Ba-substituted polar orthorhombic Hf0.5Zr0.5O2 with Ba on 6.25% of cation sites and 3.12% of the O sites vacant to compensate it, film constrained in plane to the (111) net of the polar phase, biaxially strained by 0%, own lowest-energy orientation, alloy modeled by one Hf15Zr15Ba2O62 SQS / r2SCAN+rVV10 / volume per cation site 34.12 Å³ / mean in-plane stress (positive if tensile) -0.2 GPa
amorphous InGaZnO4 of low density (5.24 g/cm³), O atom (bonded to 2 In and 1 Ga; 3.15 Å from the defect) at an O vacancy (charge +2; the missing O was bonded to 1 In and 2 Ga; nearest metals Ga at 2.0 Å, In at 2.6 Å, Zn at 2.8 Å, Ga at 2.8 Å and Ga at 3.2 Å) / LAK on r2SCAN geometries (remark: such values missed their lab check; a learned potential made the glass; includes a lasting rearrangement of the glass) / quadrupole coupling C_Q of ¹⁷O 3.93 MHz
the reaction MoCp2Cl2* → MoCpCl2* + (Cp)* on Mo(110) precovered with 11.4 H per nm², 1.75 nm² cell / optB88-vdW//rev-vdW-DF2 (remark: the same calculation in rev-vdW-DF2 missed its lab check on clean surfaces' barriers; any barrier to entering the layer is left out; DFT didn't follow the whole path) / energy of the transition state relative to the gas-phase reactant -1.06 eV
the gas-phase dissociative electron attachment e⁻ + Se(NH2)(OtBu) → Se(OtBu)⁻ + NH2 / ωB97M-V//ωB97X-D3(BJ) (remark: not checked against measurements) / thermochemical threshold energy at 0 K 0.77 eV
bare Rh(111), band of the symmetric Rh-O stretch of O bonded to three Rh (one mode per cell) at the reacting site after the step OMe* → O* + CH3* (earlier: OMe is adsorbed alone), 1.0 nm² cell / DFT-PBEsol (remark: such values missed their lab check in r2SCAN+rVV10; the product may have lower forms) / harmonic wavenumber 534 cm-1
N-covered Ag(111) at a coverage of 1.2 N atoms/nm², starting from the clean surface, in-plane supercell area: 0.86 nm2 / RPBE//r2SCAN+rVV10 (remark: r2SCAN+rVV10 missed its lab check on level shifts) / work function 4.61 eV / change in work function from the unmodified surface 0.35 eV
AlN(10-10), with one OH on each top Al and one H on each top N, Al atom (bonded to 2 C and Cl, and to O of the surface) of intact adsorbed AlMe2Cl, coverage 1.08 per nm² / r2SCAN+rVV10 (remark: the surface is metastable, as it has a lower form) / shortest bond length Al-C 1.95 Å / longest bond length Al-C 1.96 Å / bond length Al-Cl 2.22 Å / bond length Al-O (to the surface) 1.87 Å / height above the adsorbate-free surface's top heavy atom 1.8 Å
HfSiO4 (I4_1/amd), hafnium–oxygen divacancy (v_Hf–v_O), charge state 0 / DFT-r2SCAN (remark: such values missed their lab check, which had only other elements; the frozen core may make Hf's shifts 10 to 20% too large) / initial-state Hf 4f binding-energy shift from the perfect crystal (one atom 3.0 Å from the defect's centre) -0.09 eV / initial-state Hf 4f binding-energy shift from the perfect crystal (one atom 3.5 Å from the defect's centre) -0.77 eV / initial-state Hf 4f binding-energy shift from the perfect crystal (one atom 3.7 Å from the defect's centre) -0.40 eV
Mo2C (Pbcn), vacancy-mediated Ga diffusion, substituting for Mo, with an Mo vacancy partner, cell setting a < c < b / optB86b-vdW on r2SCAN geometries (remark: not checked against measurements) / solute-vacancy binding energy (positive if they attract) 0.49 eV
β-Si3N4(10-10) with 4.5 NH2 and 4.5 NH per nm², etch step (*N)3Si(NH2) + HF(g) + H2O(g) → (*N)3SiF + H2O(g) + NH3(g) (HF replacing NH2, with H2O as the proton's relay), 1.32 nm² cell / RPBE//r2SCAN+rVV10 (remark: r2SCAN+rVV10 missed its lab check on barriers) / transition-state energy (relative to the separated reactants) -0.07 eV / reverse barrier (from the adsorbed products) 1.31 eV
amorphous Ga-Zn oxide (Ga:Zn = 1:1), Zn atom (bonded to 4 O at 1.88 to 2.12 Å), defect-free, quenched sample 6 / LAK on r2SCAN geometries (remark: such values missed their lab check; a learned potential made the glass) / quadrupole coupling C_Q of ⁶⁷Zn 26.6 MHz
amorphous In-Ga-Zn oxide (In:Ga:Zn = 1:3:6), Zn atom (bonded to 4 O at 1.92 to 2.11 Å) (the higher in coupling of 2 such), defect-free, quenched sample 7 / r2SCAN with semicore states (remark: such values missed their lab check; a learned potential made the glass) / quadrupole coupling C_Q of ⁶⁷Zn 29.7 MHz